First-principles data

PBE run on InGaPAs (Pmm2), -0.5% biaxial strain in the (100) plane finished: frequency of the lowest Γ-point optical mode (negative values denote imaginary frequencies) = 66.96 cm-1
PBEsol run on BiSbTe₃, freestanding sheet, +3% in-plane biaxial strain finished: frequency of the lowest Γ-point optical mode (negative values denote imaginary frequencies) = 42.11 cm-1
LDA run on hcp Sc (P6₃/mmc, hexagonal) finished: frequency of the lowest Γ-point optical mode (negative values denote imaginary frequencies) = 139.6 cm-1
PBEsol run on Mg₂PdZn (P4/mmm, tetragonal), uniaxial ε_[110] = -3%, ε⊥ = 0 finished: frequency of the lowest Γ-point optical mode (negative values denote imaginary frequencies) = 107.0 cm-1
PBE run on VFe₂Al (Fm3̄m, cubic) finished: frequency of the lowest Γ-point optical mode (negative values denote imaginary frequencies) = 232.3 cm-1
PET-OMat-S (machine-learned potential) run on MgLi₅P (P4/mmm, tetragonal) finished: frequency of the lowest Γ-point optical mode (negative values denote imaginary frequencies) = 70.15 cm-1
PBE run on CuAu-ordered InGaP2 (P-4m2) finished: frequency of the lowest Γ-point optical mode (negative values denote imaginary frequencies) = 80.82 cm-1
PBEsol run on K3TaO8 (I-42m) finished: frequency of the lowest Γ-point optical mode (negative values denote imaginary frequencies) = 27.17 cm-1, average ε∞ = 2.745, directionally averaged long-wavelength refractive index = 1.657, Δn (ne − no) = 0.011
PBE run on Ga₂NP (P4̄m2, tetragonal) finished: frequency of the lowest Γ-point optical mode (negative values denote imaginary frequencies) = 126.9 cm-1
PET-OMat-S (machine-learned potential) run on ordered Si₀.₅Ge₀.₅ (P6̄m2, hexagonal), uniaxial ε_[112̄0] = +1.6%, ε⊥ = 0 finished: frequency of the lowest Γ-point optical mode (negative values denote imaginary frequencies) = 52.04 cm-1
PBE+D4 run on InS, freestanding sheet finished: frequency of the lowest Γ-point optical mode (negative values denote imaginary frequencies) = 43.78 cm-1
PBE+D3 run on LiSbTe2 (R-3m) finished: frequency of the lowest Γ-point optical mode (negative values denote imaginary frequencies) = 55.06 cm-1